First-principles data

| compound | space group | system | theory | atomic volume [Å³ per atom] |
|---|---|---|---|---|
| Al4N3P | P-43m | +2.25% biaxial strain in the (001) plane | PET-MAD-S 1.6 (machine-learned potential) | 12.9 |
| Sr5Ga | P4/mmm | - | r2SCAN meta-GGA | 46.4 |
| ordered CaMgAu2Al0.5Ga0.5 | C222 | - | r2SCAN meta-GGA | 21.1 |
| ordered Mg0.8Zn0.2S0.4Se0.6 | Imm2 | - | r²SCAN+D4 | 23.8 |